Calculated properties

Cu₂CdGeS₃Se [Cm] by HSEsol -> calculated smallest direct gap 1.488 eV, hole mass (harmonic mean over directions) 0.353 m_e
CaPb₂S₃ [P3̄m1], cell parameters taken from CaSn₂S₃ by HISS -> calculated smallest direct gap 1.780 eV, shear modulus (Hill average) 38.86 GPa, Young's modulus (Hill average) 99.02 GPa, elastic constant C11 119.8 GPa, elastic constant C12 40.54 GPa, elastic constant C13 56.83 GPa
CdZn₂SSe₂ [Imm2] by HSE06 hybrid DFT -> calculated smallest direct gap 2.255 eV
NaO₂Br [C2/c] by HSE06 hybrid DFT -> calculated smallest direct gap 3.191 eV, hole mass (harmonic mean over directions) 3.776 m_e
IrBO₃ [R3̄c] by HSE06 hybrid DFT -> calculated smallest direct gap 3.609 eV
C₃H₉In [P4₂/n], pressurized to 4.5 GPa by DD-r2SCANH+SOC -> calculated smallest direct gap 6.020 eV
In₇GaSe₄S₄ [P3m1], +1.5% [0001] uniaxial strain, lateral dimensions fixed by HSE06+D3 -> calculated smallest direct gap 1.539 eV
ordered MgS₀.₁₂₅Se₀.₈₇₅ [P3m1], (0001)-plane biaxial strain: -3% by HSE06 hybrid DFT -> calculated smallest direct gap 3.663 eV, hole mass (harmonic mean over directions) 0.712 m_e, energy relative to the unstrained cell 13.14 meV/atom, mean in-plane stress, positive in tension -2.792 GPa
Cd₂Pb₃S₃Se₂ [Imm2], cell parameters taken from Cd₂Hg₃S₃Se₂ by GW (G₀W₀@r2SCAN) -> calculated smallest direct gap 0.895 eV
C₂As₂F₁₂N₂Te₄ [P2₁/c], pressurized to 2 GPa by HSE06+D3(BJ) -> calculated smallest direct gap 2.012 eV
Al₂TaNbO₈ [Cm], (100)-plane biaxial strain: -3% by HSE06@PBE -> calculated smallest direct gap 5.925 eV
C₁₀H₈BrN₃O₂ [P2₁/m], (001)-plane biaxial strain: +2% by HSE06+D3(BJ) -> calculated smallest direct gap 3.407 eV
germanium ditelluride (GeTe₂) [P2₁/c], cell parameters taken from SiTe₂ by HSE06+D3(BJ) -> calculated smallest direct gap 1.140 eV
ZrTi2Pt3Si3 [P3m1], +1% biaxial strain in the (0001) plane by M08-SO -> calculated smallest direct gap 4.245 eV
stannite-type CZGeS, +3% shear, axes [001] and [100] by r2SCAN meta-GGA -> calculated smallest direct gap 0.780 eV [expt.: unstrained Cu2ZnGeS4 (stannite, I-42m): band gap = 2.25 eV (300 K, direct)]
LaYH₂I₄ [C2/m], cell parameters taken from LaScH₂I₄ by HSE06+D3(BJ) -> calculated smallest direct gap 3.922 eV, hole mass (harmonic mean over directions) 1.534 m_e